Calculated properties

The Hf_Al–H_i complex in corundum (aluminum oxide) (charge +1, spin 1/2, about C1 symmetry, nucleus: O with 3 Al at 1.86 to 1.99 Å, 1 Hf at 2.00 Å and 1 H at 2.10 Å, 2.1 Å from the atom with the most spin, mean of 2 alike) was studied in HSE06 (remark: this charge is never the stable one), where its ¹⁷O isotropic hyperfine coupling constant equals -9.40 MHz, its A_dip(¹⁷O) (A∥ = A_iso + 2A_dip) equals -7.74 MHz, its spin-up minus spin-down electron count in the atom's Voronoi cell equals 0.040 electrons, its l = 0 projected spin population in the atom's PAW sphere equals 0.001 electrons and its net p-electron spin within the atom's projector augmented-wave sphere equals 0.033 electrons.

The Fe_Ga–S_O complex in beta-gallium(III) oxide (charge 0, spin 5/2, on the O site with 3 Ga at a mean 1.91 Å and the Ga site with 6 O at a mean 2.00 Å, about C1 symmetry, nucleus: O with 2 Ga at 1.83 to 1.93 Å and 1 Fe at 1.97 Å, 1.97 Å from the atom with the most spin) was studied in HSE06, where its ¹⁷O isotropic hyperfine coupling constant equals -15.1 MHz, its A_dip(¹⁷O) (A∥ = A_iso + 2A_dip) equals -2.73 MHz, its nuclear quadrupole coupling constant of ¹⁷O equals 4.41 MHz, its nuclear quadrupole coupling asymmetry η equals 0.84, its spin-up minus spin-down electron count in the atom's Voronoi cell equals 0.135 electrons and its l = 0 projected spin population in the atom's PAW sphere equals 0.009 electrons.

Within r2SCAN on HSE06 geometries, La on Zr's site next to Ti on Zr's site in monoclinic ZrO2 (P21/c) (charge -2, spin 1/2, about C1 symmetry, nucleus: O with 2 Zr at 2.03 to 2.06 Å and 1 Ti at 2.10 Å, 2.1 Å from the atom with the most spin) (remark: in a test radical the isotropic part was over 25% off the all-electron value) is found to have a ¹⁷O isotropic hyperfine coupling constant of 0.59 MHz and an A_dip(¹⁷O) (A∥ = A_iso + 2A_dip) of -1.32 MHz.

Within PBEsol on HSE06 geometries, the Nb_Hf–Si_Hf complex in monoclinic hafnia (charge -1, spin 1, about C1 symmetry, nucleus: O with 3 Hf at 2.11 to 2.24 Å and 1 Nb at 2.22 Å, 2.22 Å from the atom with the most spin) is found to have a ¹⁷O isotropic hyperfine coupling constant of 1.36 MHz, an A_dip(¹⁷O) (A∥ = A_iso + 2A_dip) of 1.83 MHz, a nuclear quadrupole coupling constant of ¹⁷O of -0.91 MHz and a spin-up minus spin-down electron count in the atom's Voronoi cell of 0.073 electrons.

The Al_Ge–Al_Ge complex in rutile germania (#136) (charge 0, spin 1, about Cs symmetry, nucleus: O with 3 Ge at 1.89 to 1.90 Å, 4.84 Å from the atom with the most spin, mean of 2 alike) was studied in r2SCAN on HSE06 geometries (remark: in a test radical the isotropic part was over 25% off the all-electron value), where its ¹⁷O isotropic hyperfine coupling constant equals -1.95 MHz and its A_dip(¹⁷O) (A∥ = A_iso + 2A_dip) equals -3.28 MHz.

Within HSE06, W on Hf's site in HfZrO4 (Pc) (polar orthorhombic phase, Hf and Zr in alternate (001) planes, charge -1, spin 3/2, about C1 symmetry, nucleus: O with 1 Zr at 2.11 Å, 1 Hf at 2.12 Å and 1 W at 2.13 Å, 2.13 Å from the atom with the most spin) is found to have a ¹⁷O isotropic hyperfine coupling constant of 1.70 MHz, an A_dip(¹⁷O) (A∥ = A_iso + 2A_dip) of 1.48 MHz, a spin-up minus spin-down electron count in the atom's Voronoi cell of 0.087 electrons, a l = 0 projected spin population in the atom's PAW sphere of -0.001 electrons and a net p-electron spin within the atom's projector augmented-wave sphere of 0.013 electrons.

The Ga_Mg–V_Mg complex in B1 magnesia (charge +2, spin 3/2, about C2v symmetry, nucleus: O with 6 Mg at 2.09 to 2.14 Å, 5.12 Å from the atom with the most spin, mean of 2 alike) was studied in PBEsol on HSE06 geometries, where its ¹⁷O isotropic hyperfine coupling constant equals -0.51 MHz, its A_dip(¹⁷O) (A∥ = A_iso + 2A_dip) equals -2.27 MHz, its nuclear quadrupole coupling constant of ¹⁷O equals -0.88 MHz and its spin-up minus spin-down electron count in the atom's Voronoi cell equals 0.048 electrons.